DFT results

## GaAs (gallium arsenide), H_i–V_As, charge -1, spin 1/2, about C1 symmetry, nucleus: As with 4 Ga at 2.44 to 2.48 Å, 2.48 Å from the atom with the most spin
hybrid DFT (HSE06) results
remark: this charge is never the stable one; the isotropic part lacks core polarization; in a test radical the isotropic part was over 25% off the all-electron value
principal ⁷⁵As hyperfine value (smallest in size): 112 MHz
principal ⁷⁵As hyperfine value (middle in size): 116 MHz
principal ⁷⁵As hyperfine value (largest in size): 164 MHz

## alpha-Al2O3 (space group R-3c), As on O's site, charge 0, spin 1/2, about C2 symmetry, nucleus: As with 4 Al at 2.15 to 2.28 Å, part of the defect and with the most spin
hybrid DFT (HSE06) results
remark: the isotropic part lacks core polarization; in a test radical the isotropic part was over 25% off the all-electron value
principal ⁷⁵As hyperfine value (smallest in size): -258 MHz
principal ⁷⁵As hyperfine value (middle in size): -260 MHz
principal ⁷⁵As hyperfine value (largest in size): 529 MHz

## low quartz (silica), V_Si–As_Si, charge 0, spin 1/2, about C1 symmetry, nucleus: As with 4 O at 1.60 to 1.73 Å, part of the defect, 3.85 Å from the atom with the most spin
hybrid DFT (HSE06) results
remark: the isotropic part lacks core polarization; in a test radical the isotropic part was over 25% off the all-electron value
principal ⁷⁵As hyperfine value (smallest in size): -0.03 MHz
principal ⁷⁵As hyperfine value (middle in size): -0.69 MHz
principal ⁷⁵As hyperfine value (largest in size): -0.78 MHz

## diamond (carbon), V_C–As_C, charge +1, spin 1, about D3d symmetry, nucleus: As with 6 C at 2.02 Å, part of the defect, 2.02 Å from the atom with the most spin
hybrid DFT (HSE06) results
remark: the isotropic part lacks core polarization; in a test radical the isotropic part was over 25% off the all-electron value
principal ⁷⁵As hyperfine value (smallest in size): -246 MHz
principal ⁷⁵As hyperfine value (middle in size): -260 MHz
principal ⁷⁵As hyperfine value (largest in size): -260 MHz

## 4H-silicon carbide (space group P63mc), O_C–As_Si, 4H polytype, charge +2, spin 1/2, on the hexagonal site of C and the quasi-cubic site of Si, about Cs symmetry, nucleus: As with 3 C at 1.90 Å, part of the defect and with the most spin
hybrid DFT (HSE06) results
remark: the isotropic part lacks core polarization; in a test radical the isotropic part was over 25% off the all-electron value
principal ⁷⁵As hyperfine value (smallest in size): 820 MHz
principal ⁷⁵As hyperfine value (middle in size): 821 MHz
principal ⁷⁵As hyperfine value (largest in size): 1429 MHz

## AlN (aluminum nitride), As_Al defect, charge -1, spin 1/2, about Cs symmetry, nucleus: As with 2 N at 1.95 Å, part of the defect and with the most spin
hybrid DFT (HSE06) results
remark: this charge is never the stable one; the isotropic part lacks core polarization; in a test radical the isotropic part was over 25% off the all-electron value
principal ⁷⁵As hyperfine value (smallest in size): -47.2 MHz
principal ⁷⁵As hyperfine value (middle in size): -59.1 MHz
principal ⁷⁵As hyperfine value (largest in size): 551 MHz